Within ωB97M-V//ωB97X-D3(BJ), the gas-phase dissociation ZrPh(OMe)3⁺ (rearranged) → ZrPh(OMe)2 + OCH3⁺ (rearranged) (remark: not checked against measurements) is found to have a 0 K dissociation energy of 4.57 eV.
Within ωB97M-V//ωB97X-D3(BJ), elimination of neutral CO from gaseous SnH2(CO)⁻ (a loosely bound anionic complex) to form SnH2⁻ (remark: not checked against measurements) is found to have a 0 K dissociation energy of 0.07 eV.
Within ωB97M-V//ωB97X-D3(BJ), the gas-phase dissociation Nb(tBu)Cl4⁻ → Nb(tBu)Cl3 + Cl⁻ (remark: not checked against measurements) is found to have a 0 K dissociation energy of 2.16 eV.
Within ωB97M-V//ωB97X-D3(BJ), the gas-phase dissociation PtMe2(PMe3)⁺ → PtMe(PMe3) + CH3⁺ (remark: not checked against measurements) is found to have a 0 K dissociation energy of 4.93 eV.
Within ωB97M-V//ωB97X-D3(BJ), the gas-phase dissociation RuH(hfac)(CO)2⁻ → RuH(hfac)(CO)⁻ + CO (hfac: hexafluoroacetylacetonato) (remark: not checked against measurements) is found to have a 0 K dissociation energy of 1.63 eV.
the gas-phase dissociation As(OH)(OiPr)2⁻ (in loosely held pieces) → As(OH)(OiPr)⁻ + OiPr was studied in ωB97M-V//ωB97X-D3(BJ) (remark: not checked against measurements), where its 0 K dissociation energy equals 2.89 eV.
the gas-phase dissociation Si(OMe)3(dmae)⁺ → Si(OMe)2(dmae) + OCH3⁺ (rearranged) (dmae: 2-dimethylaminoethoxo) was studied in ωB97M-V//ωB97X-D3(BJ) (remark: not checked against measurements), where its 0 K dissociation energy equals 5.07 eV.
Within ωB97M-V//ωB97X-D3(BJ), the gas-phase dissociation Pt(CO)3(NMe3)⁻ (in loosely held pieces) → Pt(CO)3⁻ + NMe3 (remark: not checked against measurements) is found to have a 0 K dissociation energy of 0.21 eV.